{"formula": "otherwise H-covered 4H-SiC(000-1) with bilayer steps", "case": "reaction Si2H6(g) → SiH3* + SiH3* (dissociative adsorption; SiH3 goes to the C atom and SiH3 to the Si atom) at an atom of a step's edge and the lower terrace's nearest (bare Si and bare C), 2.62 nm² cell", "xc": "r2SCAN+rVV10", "remark": "not checked against measurements", "pre-reaction adsorption energy, negative when bound [eV]": -0.25, "reaction energy with the separated reactants as the zero of energy, to the product [eV]": -2.40}
{"formula": "OH-terminated anatase TiO2(001) with 4.7 terminal OH groups per nm²", "case": "reaction OH* + MeSO3H → O3SMe* + H2O (surface group's replacement), 1.28 nm² slab cell", "xc": "rev-vdW-DF2//r2SCAN+rVV10", "remark": "not checked against measurements", "pre-reaction adsorption energy, negative when bound [eV]": -0.94, "E(separated products) − E(separated reactants) [eV]": -0.38, "energy of reaction from isolated reactants to adsorbed products, before any product desorbs [eV]": -1.04, "energy needed to release the adsorbed product into the gas phase [eV]": 0.66}
{"formula": "InGaZnO4 (amorphous, bare surface)", "case": "reaction SiH2Cl2 → SiH2Cl* + Cl* (dissociative adsorption), periodic cell with a 1.16 nm² cross section", "xc": "HSE06-D3(BJ)//r2SCAN+rVV10", "remark": "not checked against measurements; one patch of a glass that a learned potential made", "reactant Ead (negative for exothermic adsorption) [eV]": -1.26}
{"formula": "otherwise clean AlN(11-20)", "case": "reaction H2O(g) + Cl* → OH* + HCl(g) (exchange with a surface group; the molecule's H atom bonds to the surface group's Cl atom, and the rest of the molecule stays on the surface) at a surface Al atom, a neighbouring N bears H, 1.07 nm² cell", "xc": "rev-vdW-DF2//r2SCAN+rVV10", "remark": "not checked against measurements", "reactant Ead (negative for exothermic adsorption) [eV]": -1.97, "net energy change from isolated reactants to isolated products [eV]": 0.40}
{"formula": "H-covered diamond(110)", "case": "reaction Cl(g) + H* → HCl(g) (abstraction by a radical) at a surface C atom, 1.07 nm² cell", "xc": "HSE06-D3(BJ)//r2SCAN+rVV10", "remark": "not checked against measurements; its electronic state is in doubt; the surface has already gained unpaired spins", "pre-reaction adsorption energy, negative when bound [eV]": -0.81}
{"formula": "α-cristobalite SiO2(101) surface with 4.9 single silanol groups/nm²", "case": "reaction O-H* + Al(iBu)3 → O-Al(iBu)2* + isobutane (first ligand exchange), periodic cell with a 1.63 nm² cross section", "xc": "rev-vdW-DF2//r2SCAN+rVV10", "remark": "not checked against measurements", "reactant Ead (negative for exothermic adsorption) [eV]": -1.26, "net energy change from isolated reactants to isolated products [eV]": -2.46, "overall reaction energy at the most favourable site found (isolated reactants → isolated products) [eV]": -2.77, "E(adsorbed products before desorption) − E(separated reactants) [eV]": -2.76, "energy change on desorption of the product molecule (adsorbed → gas) [eV]": 0.29}
{"formula": "(2×2) GaAs(100) capped by As dimers, one H per dimer", "case": "etch step *AsH + HI(g) → I (on 2 Ga) + *AsH-H (HI splitting its H-I bond), lateral cell area of 1.28 nm²", "xc": "HSE06-D3(BJ)//r2SCAN+rVV10", "remark": "not checked against measurements", "binding energy of the reactant on the surface before reaction (negative if bound) [eV]": -0.54, "reaction energy with the separated reactants as the zero of energy [eV]": -1.04}
{"formula": "β-Si3N4(0001) slab capped with 6.0 NH2/nm² and 6.0 NH/nm²", "case": "etch step (*N)2(*NH)Si(CH3) + HF(g) → (*N)2(*NH)SiF + CH4(g) (HF replacing CH3), periodic slab with a lateral area of 1.50 nm²", "xc": "r2SCAN+rVV10", "remark": "not checked against measurements", "initial-state adsorption energy Ead (negative for binding) [eV]": -0.80, "net energy change from isolated reactants to isolated products [eV]": -1.86, "ΔE_rxn from isolated reactants to adsorbed products (before desorption) [eV]": -2.01, "energy required to desorb the volatile reaction product [eV]": 0.15}
{"formula": "hydroxylated hexagonal La2O3(0001), with 10.0 OH per nm²", "case": "reaction O-AlCl2* + H2O → O-AlCl(OH)* + HCl (co-reactant's ligand exchange; following O-H* + AlCl3 → O-AlCl2* + HCl; the grafted Al is bonded to one O and one OH of the surface), 1.20 nm² cell", "xc": "HSE06-D3(BJ)//r2SCAN+rVV10", "remark": "not checked against measurements", "pre-reaction adsorption energy, negative when bound [eV]": -0.84}
{"formula": "Ge(111), with one H on each top Ge atom", "case": "etch step (*Ge)SiHCl2 + H2O(g) → *GeH + SiHCl2(OH)(g) (H2O breaking the last Si-Ge back bond), 1.25 nm² cell", "xc": "r2SCAN+rVV10", "remark": "not checked against measurements", "initial-state adsorption energy Ead (negative for binding) [eV]": -0.20, "net energy change from isolated reactants to isolated products [eV]": -0.61, "ΔE_rxn from isolated reactants to adsorbed products (before desorption) [eV]": -0.84, "energy required to desorb the volatile reaction product [eV]": 0.23}
{"formula": "Ni(111) clean surface", "case": "reaction H2 → H* + H* (dissociative adsorption), 0.83 nm² slab cell", "xc": "RPBE//r2SCAN+rVV10", "remark": "not checked against measurements", "pre-reaction adsorption energy, negative when bound [eV]": 0.03, "reaction energy with the separated reactants as the zero of energy, to the product [eV]": -0.74}
{"formula": "hydroxylated bixbyite In2O3(111), OH_br density = 3.4 nm⁻² (br = bridging)", "case": "reaction O-H* + Ti(OiPr)4 → O-Ti(OiPr)3* + iPrOH (first ligand exchange), 1.78 nm² slab cell", "xc": "ωB97M-V//r2SCAN+rVV10", "remark": "not checked against measurements; a more strongly bound state lies off this path", "pre-reaction adsorption energy, negative when bound [eV]": -2.45}
{"formula": "hydroxylated monoclinic-phase HfO2 (-111), OH site density 2.3 per nm² terminal plus 2.3 per nm² bridging", "case": "reaction O-H* + Fe(iPr-amd)2 → O-Fe(iPr-amd)* + HiPr-amd (first ligand exchange; iPr-amd = N,N'-diisopropylacetamidinato), 1.31 nm² slab cell", "xc": "HSE06-D3(BJ)//r2SCAN+rVV10", "remark": "not checked against measurements", "pre-reaction adsorption energy, negative when bound [eV]": -2.21, "E(separated products) − E(separated reactants) [eV]": -1.19, "reaction energy from separated reactants to separated products, best site found [eV]": -1.34, "energy of reaction from isolated reactants to adsorbed products, before any product desorbs [eV]": -2.57, "energy needed to release the adsorbed product into the gas phase [eV]": 1.38}
{"formula": "hydroxylated β-Ga2O3(010) with 5.8 terminal and 5.8 bridging OH/nm²", "case": "reaction O-ZnMe* + H2O → O-Zn(OH)* + CH4 (co-reactant's ligand exchange; following O-H* + ZnMe2 → O-ZnMe* + CH4; the grafted Zn is bonded to one O and two OH of the surface), 1.37 nm² slab cell", "xc": "r2SCAN+rVV10", "remark": "not checked against measurements", "pre-reaction adsorption energy, negative when bound [eV]": -0.92, "E(separated products) − E(separated reactants) [eV]": -0.02, "reaction energy from separated reactants to separated products, best site found [eV]": -1.17, "energy of reaction from isolated reactants to adsorbed products, before any product desorbs [eV]": -0.34, "energy needed to release the adsorbed product into the gas phase [eV]": 0.33}
{"formula": "(0001)-oriented LaF3 surface", "case": "ligand transfer F* + ZrCl4 → Cl* + ZrFCl3, which hands Cl to a top La atom (originally bonded to 9 F), lateral cell area of 1.33 nm²", "xc": "RPBE//r2SCAN+rVV10", "remark": "not checked against measurements", "binding energy of the reactant on the surface before reaction (negative if bound) [eV]": -0.02, "energy of reaction between the separated reactants and the separated products [eV]": -0.19, "energy of reaction from the isolated reactants to the adsorbed products, without desorption [eV]": -0.31, "energy of the desorbed gaseous product relative to its adsorbed state [eV]": 0.12}
{"formula": "amorphous Al2O3 with an OH coverage of 7.2 nm⁻²", "case": "etch step *Al + *OH + HF(g) → *Al-F + H2O(g) (HF turning OH into H2O), lateral cell area of 1.11 nm²", "xc": "RPBE//r2SCAN+rVV10", "remark": "not checked against measurements; one patch of a glass that a learned potential made; other bonds change too; the surface is metastable, as it has a lower form", "binding energy of the reactant on the surface before reaction (negative if bound) [eV]": -0.62, "energy of reaction between the separated reactants and the separated products [eV]": 0.47, "energy of reaction from the isolated reactants to the adsorbed products, without desorption [eV]": -0.05}
{"formula": "(2×1) Si(100) with Cl on every dimer atom, one each", "case": "etch step (*Si)2(*SiCl)CCl + Cl(g) → (*Si)(*SiCl)CCl2 + *Si• (Cl• breaking the C-Si back bond, from the C side; C in place of the reacting Si atom), lateral cell area of 1.18 nm²", "xc": "RPBE//r2SCAN+rVV10", "remark": "not checked against measurements; without the halogen atom's spin-orbit coupling", "binding energy of the reactant on the surface before reaction (negative if bound) [eV]": -0.18}
{"formula": "(111) surface of diamond covered with hydrogen except at the reaction site", "case": "reaction H(g) + CH3* → CH4(g) (abstraction by a radical) at a surface C atom, C-H at a neighbouring site, 0.88 nm² periodic surface cell", "xc": "RPBE//r2SCAN+rVV10", "remark": "not checked against measurements", "pre-reaction adsorption energy, negative when bound [eV]": 0.02, "E(separated products) − E(separated reactants) [eV]": -1.78, "energy of reaction from isolated reactants to adsorbed products, before any product desorbs [eV]": -1.70, "energy needed to release the adsorbed product into the gas phase [eV]": -0.08}
{"formula": "bare WO3(001) in the monoclinic phase", "case": "reaction H2S → SH* + H* (dissociative adsorption), 1.08 nm² slab cell", "xc": "HSE06-D3(BJ)//r2SCAN+rVV10", "remark": "not checked against measurements", "pre-reaction adsorption energy, negative when bound [eV]": -0.91, "reaction energy with the separated reactants as the zero of energy, to the product [eV]": 0.19}
{"formula": "bare rutile SnO2(110) slab", "case": "etch step *SnBr + HBr(g) → *SnBr-Br + H (on 1 O) (HBr splitting its H-Br bond; once the site has reacted with 1 HBr), periodic slab with a lateral area of 1.29 nm²", "xc": "HSE06-D3(BJ)//r2SCAN+rVV10", "remark": "not checked against measurements; sensitive to the slab's thickness", "initial-state adsorption energy Ead (negative for binding) [eV]": -0.45}
{"formula": "SrO termination of the clean tetragonal SrTiO3(001) surface", "case": "etch step CH3F(g) → CH3 (on 1 O) + F (on 2 Sr), with the surface's Ti-O parted (CH3F breaking its C-F bond), lateral cell area of 1.21 nm²", "xc": "RPBE//r2SCAN+rVV10", "remark": "not checked against measurements", "binding energy of the reactant on the surface before reaction (negative if bound) [eV]": -0.03, "reaction energy with the separated reactants as the zero of energy [eV]": -1.34}
{"formula": "β-ZrF4(100) with one extra ZrF4 unit", "case": "ligand transfer F* + Si(CH3)3(NMe2) → NMe2* + SiF(CH3)3, which hands NMe2 to the added Zr atom (originally bonded to 6 F), lateral cell area of 1.54 nm²", "xc": "rev-vdW-DF2//r2SCAN+rVV10", "remark": "not checked against measurements", "binding energy of the reactant on the surface before reaction (negative if bound) [eV]": -1.20, "energy of reaction between the separated reactants and the separated products [eV]": -0.11, "energy of reaction from the isolated reactants to the adsorbed products, without desorption [eV]": -0.97, "energy of the desorbed gaseous product relative to its adsorbed state [eV]": 0.85, "ΔEr between separated reactants and separated products, surface in its lowest-lying structure found [eV]": -0.29}
{"formula": "bare GaP(110)", "case": "etch step CCl4(g) → CCl3 (near the surface, with no covalent bond to it) + Cl (on 1 Ga) (CCl4 breaking its C-Cl bond), 1.25 nm² cell", "xc": "HSE06-D3(BJ)//r2SCAN+rVV10", "remark": "not checked against measurements", "binding energy of the reactant on the surface before reaction (negative if bound) [eV]": -0.57, "reaction energy with the separated reactants as the zero of energy [eV]": -0.25}
{"formula": "GaN (10-10) surface, otherwise clean", "case": "reaction N2H4(g) + Cl* → N2H3* + HCl(g) (exchange with a surface group; the molecule's H atom bonds to the surface group's Cl atom, and the rest of the molecule stays on the surface) at a surface Ga atom, N-H at a neighbouring site, 1.32 nm² periodic surface cell", "xc": "RPBE//r2SCAN+rVV10", "remark": "not checked against measurements", "pre-reaction adsorption energy, negative when bound [eV]": -1.39, "E(separated products) − E(separated reactants) [eV]": 0.70}